Calculated properties

At the r2SCAN level, Fe3Rh (P63/mmc) shows a net magnetic moment μ of 2.41 μB per atom. In the lab, Fe0.75Rh0.25 (alloy) shows a saturation moment per atom of 2.39 μB (0 K).
According to r2SCAN+rVV10, Pd2 Te2 Y5 (No. 64) (remark: the magnetic order is undecided) has a net magnetic moment μ of 0.00 μB per atom.
At the PBEsol level, Ba7 Ca1 O16 (No. 8) shows a net magnetic moment μ of 0.00 μB per atom.
According to r2SCAN, Cr1 Ge53 (No. 216) has a net magnetic moment μ of 0.00 μB per atom.